IrMn2N (P-6m2, #187) | r²SCAN | volume scaling exponent of the magnetic moment: 1.13 | bulk modulus of elasticity: 186 GPa
Ru3Se8 (R-3) | r²SCAN | volume scaling exponent of the magnetic moment: 20.8 | bulk modulus of elasticity: 86.8 GPa
FeRu4Al3 (P4/mmm) | r²SCAN | volume scaling exponent of the magnetic moment: 1.00 | bulk modulus of elasticity: 226 GPa
Fe4Zn (Fmmm) | r²SCAN | volume scaling exponent of the magnetic moment: 0.50 | bulk modulus of elasticity: 158 GPa
FeIn2Zr6 (P-62m, #189) | r²SCAN | volume scaling exponent of the magnetic moment: 3.25 | bulk modulus of elasticity: 97.3 GPa
Ba6Pd2Au (C2/m) | r2SCAN+rVV10 | volume scaling exponent of the magnetic moment: -2.19 | bulk modulus of elasticity: 12.2 GPa
τ-B6Ni21Sb2 | r²SCAN | volume scaling exponent of the magnetic moment: 4.50 | bulk modulus of elasticity: 233 GPa
AuCo2Ti2 (P4/mbm, #127) | r²SCAN | volume scaling exponent of the magnetic moment: 6.48 | bulk modulus of elasticity: 161 GPa